r²SCAN+rVV10 with HSE06 band edges run on ilmenite-type TiSnO₃, hydrogen interstitial, in the growth that favours it most (remark: further charges may be stable) finished: formation energy for E_F in the middle of the band gap = 1.25 eV